Computed values

1. tetragonal BaSrHfSnO6 (P4_2/mmc), biaxial ε∥ = -3%, (001) plane: PBEsol perpendicular strain ε⊥ along the (001) normal 1.740 %